| Crystal | System | Method | Smallest interatomic distance between non-bonded adsorbate H and surface H atoms [Å] | Largest change in hydrogen-hydrogen bond length on adsorption [Å] |
|---|---|---|---|---|
| H2 adsorbed on Si(110), with one H on each top Si atom | coverage 0.80 per nm², intact | r2SCAN+rVV10 | 2.72 | 0.002 |